Simulation summary

Formula, Functional, Remark, Result
ZnGa2O4 (111) deposited on ScAl3N4 (010) [wurtzite (11-20)], r2SCAN+rVV10, -, ideal work of separation 2.36 J/m2; shortest distance across the interface 1.82 Å; interface dipole Δ 0.23 eV
PdCoO2 (0001) deposited on Nb2O5 (100), r2SCAN+rVV10, this method failed a lab check: work of separation, ideal work of separation 2.20 J/m2